DFT results

Formula; Space group; Case; Theory; Remark; [ρ(B) − ρ(0)]/ρ(0) (orbital, B ⊥ J, mean of three axes, Bλ = 100 T nm) [%]; [ρ(B) − ρ(0)]/ρ(0) (orbital, B ⊥ J, mean of three axes, Bλ = 1000 T nm) [%]; Longitudinal Lorentz-force magnetoresistance Δρ/ρ0 (three-axis mean, B × mean free path = 100 T nm) [%]; Longitudinal Lorentz-force magnetoresistance Δρ/ρ0 (three-axis mean, B × mean free path = 1000 T nm) [%]
Ru₆Nb₇B₈; P6/m; r2SCAN lattice parameters and atomic positions; r2SCAN + spin-orbit coupling + Boltzmann transport with a constant mean free path; not checked against measurements; 3.2; 92; 1.4; 27
Ag₂CaGe₂; I4/mmm; r2SCAN lattice parameters and atomic positions; r2SCAN + Boltzmann transport with a constant mean free path; not checked against measurements; 0.66; 22; 0.29; 12
4H hexagonal Ag; -; r2SCAN lattice parameters and atomic positions; r2SCAN + spin-orbit coupling + Boltzmann transport with a constant mean free path; not checked against measurements; 1.2; 21; 0.053; 1.2
Au₅Sr; P6/mmm; r2SCAN lattice parameters and atomic positions; LAK + Boltzmann transport with a constant mean free path; not checked against measurements; 3.8; 65; 2.0; 28
β-Ni3Sb; Fm-3m; r2SCAN structure; r2SCAN + Boltzmann transport with a constant mean free path; "not checked against measurements; the lattice has imaginary phonons at 295 K in one or more functionals"; 0.45; 13; 0.34; 8.7
Cu₂SrAs₂; I4/mmm; r2SCAN lattice parameters and atomic positions; r2SCAN + Boltzmann transport with a constant mean free path; not checked against measurements; 1.0; 30; 0.30; 7.8
Tl₂PdSr; Cmcm; DFT-r2SCAN optimised structure, a0 < c0 < b0; r2SCAN + spin-orbit coupling + Boltzmann transport with a constant mean free path; not checked against measurements; 2.7; 80; 0.76; 13
GaNi₂Sc; Fm3̄m; r2SCAN lattice parameters and atomic positions; r2SCAN + spin-orbit coupling + Boltzmann transport with a constant mean free path; not checked against measurements; 0.76; 24; 0.23; 6.9
LaI; P63/mmc; r2SCAN structure; PBEsol + Boltzmann transport with a constant mean free path; "not checked against measurements; the structure isn't fully relaxed; without dispersion, so weakly bound layers or chains may lie too far apart"; 3.2; 120; 0.99; 18
Ga; Cmcm; r2SCAN structure, axes a < c < b; r2SCAN + Boltzmann transport with a constant mean free path; "not checked against measurements; the lattice has imaginary phonons at 295 K in one or more functionals"; 0.83; 25; 0.36; 9.7
Mo₃BaSe₃; P6₃/m; r2SCAN lattice parameters and atomic positions; r2SCAN + Boltzmann transport with a constant mean free path; not checked against measurements; 2.1; 59; 0.93; 22
Cu₄KSe₃; P4/mmm; r2SCAN lattice parameters and atomic positions; PBEsol + Boltzmann transport with a constant mean free path; not checked against measurements; 1.1; 49; 0.39; 6.5
Pt3Bi2S2; I213; r2SCAN structure; r2SCAN + spin-orbit coupling + Boltzmann transport with a constant mean free path; not checked against measurements; 1.7; 55; 1.3; 25
CsCl-type TlCa; Pm3̄m; r2SCAN lattice parameters and atomic positions; PBEsol + Boltzmann transport with a constant mean free path; not checked against measurements; 1.5; 29; 0.41; 4.8
Cu₄TlS₃; P4/mmm; r2SCAN lattice parameters and atomic positions; r2SCAN + spin-orbit coupling + Boltzmann transport with a constant mean free path; not checked against measurements; 1.3; 51; 0.54; 14
InNi₂Zr₂; P4/mbm; r2SCAN lattice parameters and atomic positions; LAK + Boltzmann transport with a constant mean free path; not checked against measurements; 1.3; 31; 0.81; 19